Simulation summary

| Compound | Method | Result |
|---|---|---|
| rhombohedral Sr3P2O8(0001) on hexagonal gallium(II) sulfide (0001) | r2SCAN+rVV10 with HSE06 band edges | valence band offset (Sr3P2O8 relative to GaS) 0.374 eV; conduction band offset (Sr3P2O8 relative to GaS) 5.63 eV |
| cubic lutetium oxide (100) on tetragonal zinc thiogallate (100) | r2SCAN+rVV10 with HSE06 band edges | valence band offset (Lu2O3 relative to ZnGa2S4) -1.08 eV; conduction band offset (Lu2O3 relative to ZnGa2S4) 1.06 eV |
| Fm-3m NaCl(110) on F-43m GaSb(110), fit 2 | r2SCAN+rVV10 with HSE06 band edges | valence band offset (NaCl relative to GaSb) -3.96 eV; conduction band offset (NaCl relative to GaSb) 2.12 eV |
| Fd-3m MgSc2S4(110) on Fd-3m Si(110) | r2SCAN+rVV10 with HSE06 band edges | valence band offset (MgSc2S4 relative to Si) -1.87 eV; conduction band offset (MgSc2S4 relative to Si) -0.377 eV |
| tetragonal tungsten trioxide (001) on spinel magnesium indium sulfide (100) | r2SCAN+rVV10 with HSE06 band edges | valence band offset (WO3 relative to MgIn2S4) -1.28 eV; conduction band offset (WO3 relative to MgIn2S4) -2.35 eV |
| trigonal hafnium disulfide (0001) on tetragonal tin monoxide (001) | r2SCAN+rVV10 with HSE06 band edges | valence band offset (HfS2 relative to SnO) -1.65 eV; conduction band offset (HfS2 relative to SnO) -0.0418 eV |
| rhombohedral zinc metagermanate (0001) on tetragonal Sr4As2O(101) | r2SCAN+rVV10 with HSE06 band edges | valence band offset (ZnGeO3 relative to Sr4As2O) -3.17 eV; conduction band offset (ZnGeO3 relative to Sr4As2O) -0.459 eV |
| tetragonal AlInAs2(001) [zincblende (100)] on PbFCl-type lanthanum fluorosulfide (101), coincidence cell 3 | r2SCAN+rVV10 with HSE06 band edges | valence band offset (AlInAs2 relative to LaSF) 1.82 eV; conduction band offset (AlInAs2 relative to LaSF) 0.868 eV |
| Pna21 ZnGeN2(100) on Pna21 MgSiN2(100) | r2SCAN+rVV10 with HSE06 band edges | valence band offset (ZnGeN2 relative to MgSiN2) 0.505 eV; conduction band offset (ZnGeN2 relative to MgSiN2) -1.82 eV |
| hexagonal cadmium selenide (11-20) on triclinic Bi4O7(010) | r2SCAN+rVV10 with HSE06 band edges | valence band offset (CdSe relative to Bi4O7) 1.16 eV; conduction band offset (CdSe relative to Bi4O7) 0.524 eV |
| orthorhombic Bi2TeO6(010) on monoclinic bismuth vanadate (010) | r2SCAN+rVV10 with HSE06 band edges | valence band offset (Bi2TeO6 relative to BiVO4) -0.556 eV; conduction band offset (Bi2TeO6 relative to BiVO4) -0.729 eV |
| tetragonal zinc germanium phosphide (100) on tetragonal barium peroxide (001) | r2SCAN+rVV10 with HSE06 band edges | valence band offset (ZnGeP2 relative to BaO2) -0.712 eV; conduction band offset (ZnGeP2 relative to BaO2) -2.70 eV |